Calculated properties

When La substituting for Hf neighboring interstitial H in Hf1 O4 Zr1 [Pc, #7] (polar orthorhombic phase, Hf and Zr in alternate (001) planes, charge -1, spin 1/2, about C1 symmetry, nucleus: O with 1 Hf at 2.10 Å, 2 Zr at 2.12 to 2.20 Å and 1 La at 2.50 Å, 2.2 Å from the atom with the most spin) is calculated with r²SCAN on HSE06 geometries (remark: this charge is never the stable one), the e²qQ/h for ¹⁷O is 1.86 MHz and the spin density integrated over the atom's Voronoi cell is 0.053 electrons.
We ran r²SCAN on HSE06 geometries on Se substituting for O in monoclinic HfO2 (charge +1, spin 1/2, on the O site with 3 Hf at a mean 2.08 Å, about C1 symmetry, nucleus: O with 3 Hf at 2.08 to 2.19 Å, 2.55 Å from the atom with the most spin) (remark: this charge is never the stable one) and found that its e²qQ/h for ¹⁷O is -1.23 MHz and its spin density integrated over the atom's Voronoi cell is 0.054 electrons.
We ran r²SCAN on HSE06 geometries on Cl substituting for O neighboring Y substituting for Al in corundum (Al2O3) (charge 0, spin 1/2, about C1 symmetry, nucleus: O with 3 Al at 1.80 to 1.91 Å and 1 Y at 2.16 Å, 2.16 Å from the atom with the most spin) (remark: this charge is never the stable one; the sign means little, as η is near 1) and found that its e²qQ/h for ¹⁷O is -2.91 MHz.
When N substituting for O neighboring interstitial Li in alpha-quartz SiO2 [P3221, #154] (charge -1, spin 1/2, about C1 symmetry, nucleus: O with 2 Si at 1.60 to 1.66 Å, 1.66 Å from the atom with the most spin) is calculated with r²SCAN on HSE06 geometries (remark: this charge is never the stable one), the e²qQ/h for ¹⁷O is -5.62 MHz and the spin density integrated over the atom's Voronoi cell is 0.034 electrons.